Relaxed structures from a DFT study of these cases:
- rock-salt ZnO with 4 Be for Zn in 16 formula units; one quasi-random cell, stress-free
- wurtzite ZnO with 4 Be for Zn in 16 formula units; one quasi-random cell, stress-free
- wurtzite BeO; stress-free

They can include metastable forms, forms that only their symmetry keeps from distorting, and reference structures, such as a clean host or a free molecule. Many lattices were held, and may come from another functional. Learned potentials proposed many of the starting structures, and made any amorphous part.

A crystal, started in the rock salt structure (4 Be, 16 O and 12 Zn atoms), relaxed in PBEsol with the lattice free:
32
Lattice="4.231 4.0829 4.4754 4.222 4.0742 -4.4579 -4.201 4.0439 -4.4675" pbc="T T T"
Be 1.632 8.04 -7.086
O 2.047 9.656 -6.755
O -1.994 5.972 -6.466
O 0.042 7.987 -6.499
O 1.901 6.425 -6.366
Be 0.363 6.56 -5.964
Zn -0.151 4.013 -4.409
O -0.016 6.209 -4.435
Zn 2.305 6.14 -4.325
O -2.292 3.883 -4.246
O 2.364 8.273 -4.015
Zn 2.273 3.877 -2.555
Be 2.814 8.736 -2.571
O 2.168 5.899 -2.288
Zn 0.026 6.033 -2.302
Zn 4.213 6.083 -2.298
Zn 0.088 2.02 -2.177
O 0.174 3.97 -2.21
Zn 6.178 8.442 -2.121
O 4.122 8.109 -2.011
Be 0.349 8.034 -0.473
Zn 2.118 6.033 -0.265
Zn 6.347 6.14 -0.339
O -0.018 6.359 -0.26
Zn 0.031 4.222 -0.229
O 6.114 8.107 -0.08
O 0.023 1.593 -0.003
Zn 2.039 2.049 0.054
O 4.181 6.041 0.108
O 1.922 4.094 0.35
Zn 4.286 4.141 0.33
O 4.066 4.109 2.376

A crystal, started in the rock salt structure (4 Be, 16 O and 12 Zn atoms), relaxed in r2SCAN+rVV10 with the lattice free:
32
Lattice="4.2291 4.0838 4.4176 4.2156 4.0836 -4.4037 -4.1996 4.0537 -4.4175" pbc="T T T"
Be 1.635 8.106 -7.009
O 2.032 9.713 -6.662
O -2.049 5.983 -6.44
O 1.936 6.412 -6.354
O 0.066 7.988 -6.406
Be 0.42 6.555 -5.932
Zn 2.155 10.196 -4.695
Zn -0.136 4.035 -4.357
O 0.013 6.193 -4.419
Zn 2.278 6.134 -4.257
O -2.3 3.94 -4.213
O 2.326 8.261 -3.985
Be 2.776 8.746 -2.553
Zn 2.265 3.892 -2.474
Zn 0.031 6.047 -2.263
Zn 0.026 2.036 -2.157
O 0.152 4.001 -2.188
O 2.172 5.904 -2.229
Zn 4.196 6.106 -2.235
Zn 6.19 8.397 -2.104
O 4.112 8.155 -2.035
Be 0.344 8.053 -0.477
Zn 0.032 4.192 -0.196
Zn 2.087 6.058 -0.2
O -0.006 6.361 -0.215
O 6.131 8.112 -0.08
O 0.009 1.635 -0.008
Zn 2.048 2.036 0.031
O 4.159 6.067 0.086
O 1.96 4.074 0.306
Zn 4.27 4.146 0.283
O 4.077 4.088 2.337

A crystal, started in the rock salt structure (4 Be, 16 O and 12 Zn atoms), relaxed in LDA with the lattice free:
32
Lattice="4.0997 4.0949 4.4594 4.0867 4.0736 -4.4265 -4.0767 4.0495 -4.4401" pbc="T T T"
Be 1.566 8.049 -7.005
O -1.45 6.035 -6.414
O 1.741 6.395 -6.378
O 0.053 8.108 -6.355
Be 0.084 6.553 -5.99
Zn 2.135 6.147 -4.298
O 0.031 6.227 -4.348
O -2.221 3.931 -4.205
Zn 0.11 8.211 -4.12
O 2.294 8.306 -3.962
Zn 2.173 3.878 -2.543
Be 2.818 8.718 -2.549
Zn 4.068 6.04 -2.355
O -2.048 5.587 -2.259
O 2.044 5.887 -2.267
Zn -0.017 6.05 -2.288
Zn -0.244 2.05 -2.166
O 0.191 3.905 -2.166
Zn 5.953 8.413 -2.105
O 4.013 7.949 -1.97
Be 0.335 8.062 -0.487
Zn 0.04 4.24 -0.251
Zn 2.053 6.058 -0.272
Zn 6.12 6.155 -0.309
O -0.001 6.384 -0.27
O 5.948 8.116 -0.058
O 0.009 1.632 -0.032
Zn 1.98 2.056 0.031
Zn 3.943 8.107 0.073
O 4.035 6.07 0.226
O 1.889 4.08 0.346
O 3.982 4.171 2.375

A crystal, started in the rock salt structure (4 Be, 16 O and 12 Zn atoms), loosely relaxed in PBEsol with the lattice free:
32
Lattice="3.7441 4.9613 3.7811 4.3871 5.0623 -4.4568 -3.7837 5.0815 -3.9035" pbc="T T T"
O 0.97 9.6 -6.703
O 1.956 7.323 -5.804
O 2.065 12.033 -5.817
Be 2.077 10.351 -5.744
Zn -1.331 7.826 -4.856
Zn 1.652 8.019 -4.005
O 1.846 9.99 -4.036
O 1.612 4.678 -3.924
Zn -0.178 5.368 -3.507
O -0.088 7.328 -3.444
Zn 4.601 7.763 -3.154
O 4.385 9.722 -3.086
Be 4.632 12.918 -3.104
Be 2.917 10.438 -2.802
O 3.11 12.128 -2.79
O 2.806 7.2 -2.674
Zn 2.99 5.257 -2.647
Zn 5.816 10.362 -1.888
Zn -0.625 2.879 -1.706
O -0.765 4.826 -1.703
Zn -0.59 7.851 -1.643
O 2.253 9.961 -1.253
Zn 2.332 7.966 -0.952
Be 0.767 10.489 -0.931
O 2.308 4.687 -0.849
O 0.673 1.993 -0.493
Zn 0.561 5.413 -0.366
O 0.628 7.368 -0.194
Zn 5.503 7.679 -0.127
Zn 3.73 5.297 0.319
O 3.652 7.259 0.306
O 3.321 4.755 2.216

A crystal, started in the rock salt structure (4 Be, 16 O and 12 Zn atoms), loosely relaxed in PBEsol with the lattice free:
32
Lattice="4.4122 4.602 4.6025 4.0793 4.6955 -4.353 -4.2818 4.5631 -4.6971" pbc="T T T"
O 1.788 8.873 -4.683
O 3.578 11.481 -4.639
O 1.53 5.113 -4.382
Zn 1.453 7.091 -4.182
O -0.488 6.811 -4.049
Zn 1.675 10.66 -3.931
Be -3.105 5.085 -3.844
Be 3.359 12.339 -3.359
O 3.894 4.471 -2.853
O -2.188 5.209 -2.568
Zn 1.858 5.077 -2.385
O -1.59 2.454 -2.259
O 2.172 2.526 -2.268
O 2.103 7.163 -2.294
Zn 4.105 7.445 -2.321
O 4.814 9.303 -2.29
Zn -0.776 6.453 -2.174
O 0.242 9.319 -2.154
Be -1.479 4.039 -1.753
O 0.12 4.411 -1.57
Be 1.395 8.414 -1.624
Zn 6.683 9.657 -1.611
Zn 0.249 2.139 -1.549
Zn 4.439 4.948 -1.013
O 4.584 6.918 -0.424
Zn 4.043 9.587 -0.377
O 2.494 5.048 -0.316
O 2.194 8.801 -0.32
Zn 2.342 3.083 -0.218
Zn 0.483 5.125 0.228
O 0.756 2.044 0.348
Zn 2.818 6.996 0.404

A crystal, started in the rock salt structure (4 Be, 16 O and 12 Zn atoms), loosely relaxed in PBEsol with the lattice free:
32
Lattice="4.3515 5.0627 4.3672 3.7851 5.0102 -3.7201 -4.4047 4.9933 -4.2664" pbc="T T T"
Be -0.123 9.626 -7.252
O 0.472 10.167 -5.754
Be 0.306 7.307 -5.575
O 1.815 7.942 -5.163
Be 1.932 9.633 -5.12
O 2.024 12.887 -5.056
Zn -2.671 7.042 -4.76
O -0.838 7.702 -4.459
Zn 2.48 7.264 -3.423
O 2.234 10.17 -3.443
O 2.754 5.286 -3.316
Zn 2.497 12.15 -3.322
O 4.266 7.886 -2.989
Zn 4.134 9.817 -2.903
O 4.196 12.999 -2.703
Zn -0.488 7.176 -2.606
O -0.641 5.21 -2.412
O 1.202 8.032 -2.157
Be 1.152 9.682 -2.165
Zn 1.266 4.713 -2.146
Zn 4.723 7.107 -1.271
O 4.698 10.674 -1.19
Zn 6.446 9.828 -0.746
O 1.471 10.137 -0.499
O 1.748 5.42 -0.401
Zn 1.644 7.377 -0.379
Zn 3.533 4.677 -0.093
O 3.477 7.888 -0.027
Zn 3.374 9.831 0.042
O 4.079 5.282 1.694
Zn 3.8 7.241 1.771
O 5.582 7.855 2.169

A crystal, started in the rock salt structure (4 Be, 16 O and 12 Zn atoms), relaxed in PBEsol with the lattice free:
32
Lattice="4.062 4.1925 4.6631 4.1223 4.292 -4.8247 -4.029 4.257 -4.7608" pbc="T T T"
O 0.404 8.44 -7.191
Be 1.878 7.94 -6.767
O 2.094 7.965 -5.168
Zn 3.969 8.051 -4.796
O 4.172 5.945 -4.661
Zn -0.288 4.433 -4.47
Zn 2.105 6.104 -4.328
Zn 0.353 8.426 -4.296
O -0.048 6.533 -4.135
Be 4.365 11.318 -3.496
O 2.827 10.632 -3.145
O 5.751 10.581 -2.948
O 3.934 8.199 -2.813
O -0.695 4.105 -2.535
Zn 4.134 6.185 -2.386
O 2.035 5.816 -2.32
Zn 5.884 8.687 -2.271
Be 2.932 9.257 -2.326
Zn -0.012 6.203 -2.156
O 6.146 6.63 -2.208
Zn 2.444 3.892 -2.076
O 2.243 9.036 -0.945
Be 0.594 8.771 -0.848
O 1.732 4.046 -0.262
Zn 2.047 6.08 -0.251
O 0.343 7.191 -0.301
O 5.619 8.56 -0.29
Zn 6.079 6.658 -0.209
O 4.059 6.087 -0.05
Zn 2.003 2.194 0.503
Zn 3.774 6.445 2.01
O 3.967 4.628 2.416

A crystal, started in the rock salt structure (4 Be, 16 O and 12 Zn atoms), relaxed in r2SCAN+rVV10 with the lattice free:
32
Lattice="4.0916 4.2177 4.4169 4.179 4.3112 -4.5887 -4.006 4.2256 -4.506" pbc="T T T"
Be 0.35 7.089 -7.543
O 0.46 8.498 -6.737
Be 2.021 8.087 -6.365
O 2.171 8.339 -4.775
Zn 4.124 8.2 -4.626
O 1.768 4.203 -4.437
Zn 0.156 8.395 -4.417
Zn 2.097 6.218 -4.283
Zn -0.169 4.252 -4.219
O 0.065 6.422 -4.209
O 2.931 10.618 -2.834
O 4.11 8.257 -2.611
O 5.877 10.645 -2.553
O -0.537 4.038 -2.265
Zn 2.241 4.052 -2.326
O 2.086 6.031 -2.255
Zn 4.154 6.259 -2.276
Zn 0.078 6.455 -2.177
O 6.232 6.571 -2.21
Zn 6.021 8.632 -2.074
Be 3.015 9.226 -2.142
Be 0.614 8.654 -0.791
O 2.251 8.888 -0.826
O 1.892 4.075 -0.306
Zn 2.064 6.143 -0.202
Zn 6.18 6.374 -0.197
O 0.357 7.133 -0.166
O -0.033 1.743 -0.089
O 4.049 6.238 -0.02
Zn 2.042 2.159 0.333
Zn 3.823 6.319 2.087
O 3.944 4.397 2.21

A crystal, started in the rock salt structure (4 Be, 16 O and 12 Zn atoms), relaxed in LDA with the lattice free:
32
Lattice="4.0101 4.1288 4.5979 4.0728 4.2268 -4.76 -3.9855 4.1999 -4.6943" pbc="T T T"
O 0.388 8.33 -7.087
Be 1.857 7.843 -6.674
O 2.069 7.889 -5.089
Zn 3.928 7.945 -4.728
O 4.108 5.865 -4.617
Zn -0.273 4.345 -4.424
Zn 2.073 6.029 -4.275
Zn 0.323 8.309 -4.259
O -0.045 6.429 -4.108
Be 4.298 11.149 -3.434
O 2.771 10.473 -3.085
O 5.686 10.437 -2.904
O 3.892 8.081 -2.765
O -0.671 4.058 -2.495
O 2 5.74 -2.288
Zn 4.076 6.104 -2.337
Be 2.877 9.109 -2.285
O 6.074 6.52 -2.198
Zn 5.825 8.559 -2.243
Zn 2.399 3.837 -2.052
Zn -0.016 6.092 -2.14
O 2.196 8.871 -0.918
Be 0.559 8.631 -0.836
O 0.302 7.07 -0.293
O 5.568 8.423 -0.284
O 1.725 3.992 -0.245
Zn 2.011 6.006 -0.243
Zn 6.031 6.539 -0.216
O 4.005 6.021 -0.056
Zn 1.976 2.144 0.495
Zn 3.741 6.353 1.993
O 3.911 4.546 2.368

A crystal, started in the rock salt structure (4 Be, 16 O and 12 Zn atoms), loosely relaxed in PBEsol with the lattice free:
32
Lattice="4.4718 3.8425 4.6578 4.6524 3.9972 -4.9763 -4.3759 3.9049 -4.8132" pbc="T T T"
Be 0.833 7.379 -8.587
O 2.501 5.745 -7.082
O 2.333 9.65 -7.008
Zn 2.718 6.014 -5.115
O 4.662 6.258 -4.887
O 2.239 3.993 -4.656
O -0.476 5.76 -4.696
O 1.811 7.685 -4.645
O 5.08 9.741 -4.392
O -2.457 3.948 -4.113
Be 5.623 9.098 -3.058
Zn 0.539 5.78 -2.97
Be 1.698 7.859 -2.998
Be -1.678 4.521 -2.85
Zn 4.538 6.05 -2.882
Zn 2.532 3.547 -2.734
O 4.433 4.078 -2.59
O 0.081 7.668 -2.566
O 2.381 6.44 -2.477
O 5.032 7.86 -2.452
O -0.244 4.065 -2.36
Zn 7.327 7.577 -2.051
O 2.285 4.017 -0.783
Zn 2.418 6.054 -0.552
Zn 4.722 7.911 -0.556
Zn 4.29 3.721 -0.529
Zn 0.283 4.097 -0.457
Zn 1.935 1.764 -0.436
Zn 6.374 5.658 -0.284
O 4.369 6.01 -0.06
Zn 4.253 5.839 1.941
O 6.326 5.528 2.221

A crystal, started in the rock salt structure (4 Be, 16 O and 12 Zn atoms), loosely relaxed in PBEsol with the lattice free:
32
Lattice="4.4374 3.8661 4.6192 4.6539 4.2762 -5.1796 -4.2476 4.0641 -4.9774" pbc="T T T"
Be 0.977 7.727 -8.871
O 2.445 10.089 -7.537
O 2.693 6.185 -7.411
Zn 1.43 9.149 -6.252
Zn 2.806 6.362 -5.448
O 4.717 6.783 -5.2
O 1.624 7.825 -4.92
O 2.34 4.544 -4.71
O -0.684 5.747 -4.661
O 4.99 10.115 -4.51
O -2.403 3.987 -4.364
Be -1.387 4.931 -3.364
Be 1.748 8.193 -3.316
Be 5.769 9.488 -3.308
Zn 4.575 6.517 -3.246
Zn 0.992 5.873 -3.095
Zn 2.73 3.548 -2.886
O 4.465 4.478 -2.833
O 0.131 7.751 -2.821
O 2.603 6.918 -2.7
O 5.271 8.249 -2.593
O -0.059 4.352 -2.519
Zn 7.328 7.79 -2.046
O 2.391 4.323 -0.905
Zn 2.655 6.291 -0.825
Zn 4.894 8.17 -0.714
Zn 1.701 1.539 -0.571
Zn 0.393 4.352 -0.582
O 4.51 6.32 -0.229
Zn 3.789 3.633 0.22
Zn 4.273 6.212 1.741
O 6.211 5.687 2.124

A crystal, started in the rock salt structure (4 Be, 16 O and 12 Zn atoms), relaxed in PBEsol with the lattice free:
32
Lattice="4.1334 4.2262 4.5915 4.2295 4.2894 -4.7524 -4.0027 4.1571 -4.6562" pbc="T T T"
O 0.299 8.343 -6.957
Be 1.593 7.713 -6.404
O 2.191 8.014 -5.018
Zn 4.179 8.088 -4.836
O 4.341 5.977 -4.668
Zn -0.082 4.315 -4.364
Zn 2.235 6.092 -4.281
Zn 0.26 8.367 -4.269
O 0.066 6.41 -4.143
Be 4.44 11.276 -3.391
O 2.976 10.538 -3.064
O 4.162 8.186 -2.815
O 5.942 10.67 -2.735
Zn 4.246 6.195 -2.387
O 0.159 4.007 -2.303
O 2.174 5.979 -2.29
Zn 6.079 8.619 -2.289
Be 3.103 9.167 -2.276
O 6.322 6.471 -2.2
Zn 2.217 3.944 -2.113
Zn 0.117 6.268 -2.133
O 2.414 8.887 -0.887
Be 0.72 8.682 -0.809
Zn 2.173 6.188 -0.269
O 5.906 8.538 -0.306
Zn 6.191 6.564 -0.216
O 0.448 7.152 -0.219
O 1.966 4.133 -0.086
O 4.141 6.225 0.009
Zn 2.081 2.163 0.442
Zn 3.802 6.42 2.101
O 3.994 4.549 2.371

A crystal, started in the wurtzite structure (4 Be, 16 O and 12 Zn atoms), loosely relaxed in PBEsol with the lattice free:
32
Lattice="6.1962 0.0028 0.0275 0.0241 5.3015 4.9836 0.0193 -5.363 5.0511" pbc="T T T"
O 1.619 -0.921 1.648
O 3.272 1.891 1.887
O 4.61 -0.641 2.022
O 6.038 1.67 2.038
Zn 1.628 0.902 2.377
Zn 0.017 -1.703 2.456
Be 4.637 0.949 2.521
Zn 3.104 -1.76 2.598
O 4.641 0.895 4.203
O 2.962 3.66 4.227
O 1.568 0.792 4.335
O 6.203 -1.816 4.446
O 3.095 -2.077 4.526
O 0.175 3.735 4.517
O 4.482 -4.334 4.58
O 1.763 -4.54 4.69
Zn 3.087 1.839 4.917
Zn 6.217 1.787 4.992
Be 1.64 4.46 4.981
Zn 4.58 4.464 5.046
Zn 0.028 -3.643 5.101
Zn 1.603 -0.972 5.118
Zn 4.594 -0.906 5.063
Be 3.167 -3.586 5.192
O 3.126 1.748 6.844
O 0.055 1.673 6.938
O 1.747 -1.095 7.049
O 4.496 -1.038 7.051
Be 3.132 -1.852 7.568
Zn 6.205 -1.829 7.64
Zn 4.629 0.83 7.629
Zn 1.657 0.785 7.684

A crystal, started in the wurtzite structure (4 Be, 16 O and 12 Zn atoms), relaxed in PBEsol with the lattice free:
32
Lattice="6.198 0.0003 -0.0295 -0.0172 5.297 4.9669 -0.0177 -5.36 5.0565" pbc="T T T"
Zn -0.004 -1.746 2.037
Zn 1.613 0.857 1.963
Be 4.618 0.902 2.01
Zn 3.107 -1.837 2.109
O 6.058 1.576 2.534
O 3.271 1.795 2.527
O 4.625 -0.683 2.588
O 1.565 -0.893 2.776
Zn 0.034 1.717 4.54
Zn 3.077 1.758 4.456
Be 1.65 4.37 4.488
Zn 4.555 -0.996 4.569
Zn 4.589 4.431 4.55
Zn -0.001 -3.703 4.704
Be 3.128 -3.652 4.746
Zn 1.609 -1.024 4.702
O 1.736 -4.639 5.044
O 0.187 3.671 5.004
O 2.928 3.576 5.139
O 6.162 -1.848 5.231
O 4.626 0.865 5.206
O 1.595 0.83 5.304
O 4.486 -4.416 5.383
O 3.084 -2.093 5.42
Be 3.137 -1.972 7.11
Zn 4.585 0.774 7.135
Zn 0.002 -1.869 7.212
Zn 1.646 0.738 7.271
O 4.447 -1.108 7.642
O 0.001 1.708 7.705
O 1.753 -1.175 7.839
O 3.158 1.759 8.048

A crystal, started in the wurtzite structure (4 Be, 16 O and 12 Zn atoms), loosely relaxed in r2SCAN+rVV10 with the lattice free:
32
Lattice="6.198 0.0004 -0.0316 -0.0188 5.2823 4.9502 -0.0195 -5.3563 5.0515" pbc="T T T"
Zn -0.005 -1.744 2.034
Zn 1.616 0.854 1.957
Be 4.618 0.9 2.001
Zn 3.101 -1.839 2.106
O 6.058 1.57 2.518
O 3.273 1.79 2.519
O 4.621 -0.684 2.576
O 1.563 -0.892 2.772
Zn 3.072 1.748 4.444
Zn 0.034 1.706 4.526
Be 1.652 4.355 4.472
Zn 4.584 4.414 4.537
Zn 4.551 -1 4.557
Zn -0.002 -3.704 4.702
Be 3.13 -3.65 4.738
Zn 1.604 -1.029 4.697
O 1.736 -4.636 5.033
O 0.185 3.662 4.984
O 2.922 3.565 5.123
O 6.157 -1.848 5.22
O 4.624 0.862 5.19
O 1.593 0.825 5.297
O 4.483 -4.413 5.372
O 3.081 -2.095 5.41
Be 3.141 -1.981 7.094
Zn 4.585 0.763 7.116
Zn -0.002 -1.871 7.202
Zn 1.644 0.727 7.265
O 4.441 -1.115 7.624
O -0.001 1.698 7.687
O 1.751 -1.186 7.822
O 3.16 1.749 8.03

A crystal, started in the wurtzite structure (4 Be, 16 O and 12 Zn atoms), loosely relaxed in LDA with the lattice free:
32
Lattice="6.1239 0 -0.0292 -0.0173 5.2363 4.9148 -0.0172 -5.2979 5.0027" pbc="T T T"
Zn 1.591 0.848 1.943
Zn -0.005 -1.728 2.014
Be 4.562 0.891 1.991
Zn 3.07 -1.818 2.085
O 5.987 1.56 2.511
O 3.229 1.774 2.501
O 4.57 -0.677 2.563
O 1.546 -0.883 2.746
Zn 3.04 1.738 4.407
Be 1.63 4.321 4.442
Zn 4.498 -0.985 4.517
Zn 0.033 1.698 4.491
Zn 4.537 4.379 4.502
Zn 1.59 -1.011 4.649
Zn -0.001 -3.66 4.653
Be 3.09 -3.61 4.696
O 1.713 -4.584 4.993
O 0.184 3.626 4.955
O 2.896 3.534 5.086
O 6.088 -1.827 5.176
O 1.576 0.821 5.249
O 4.57 0.854 5.151
O 4.435 -4.365 5.326
O 3.049 -2.066 5.362
Be 3.098 -1.947 7.035
Zn 0.003 -1.845 7.134
Zn 4.529 0.765 7.058
Zn 1.627 0.73 7.192
O 4.395 -1.094 7.564
O 0.001 1.689 7.624
O 1.731 -1.159 7.757
O 3.119 1.739 7.962
